α-cristobalite SiO$_{2}$(101) surface with 4.9 single silanol groups per nm², band of the antisymmetric C-H stretch of CH3 bonded to Si (6 modes per cell) at the reacting site after the step Hf-O-H* + SiMe3(NMe2) → Hf-O-SiMe3* + HNMe2 (earlier: HfCl4 binds at O-H and loses Cl as HCl, then H2O replaces the grafted group's Cl with OH, releasing HCl (three times)), 1.6 nm² surface cell
functional: r2SCAN+rVV10
remark: such values missed their lab check in r2SCAN+rVV10; the product may have lower forms
mean harmonic wavenumber weighted by IR intensity: 3094 1/cm
band position with Morse anharmonic correction: 2967 1/cm
ω$_{harm}$ (D in place of H): 2288 1/cm

H-terminated Si(111), loss peak (mostly the Ge-H stretch of GeH bonded to three Si) in the infrared difference spectrum (after less before, reacting groups only, field normal to the surface, 20 cm-1 line width) of the step H* + H* → H2(g) (at two neighbouring top atoms (Ge-H and Ge-H)), 1.2 nm² surface cell
functional: r2SCAN+rVV10
remark: the product may have lower forms
harmonic normal-mode frequency: 2059 1/cm

β-Si$_{3}$N$_{4}$(0001) (NH$_{2}$: 6.0 nm⁻², NH: 6.0 nm⁻²), band of the rock of NH2 bonded to Si (mixed with the Si-N stretch of NH2 bonded to Si; motion of the slab's own bonds; the higher in wavenumber of 2 such; 5 modes per cell) at the reacting site before the step N-MoF5* + NH3 → N-MoF4(NH2)* + HF (earlier: MoF6 binds at N-H and loses F as HF; one surface proton had also moved), 1.5 nm² surface cell
functional: rev-vdW-DF2
remark: such values missed their lab check in r2SCAN+rVV10
mean harmonic wavenumber weighted by IR intensity: 851 1/cm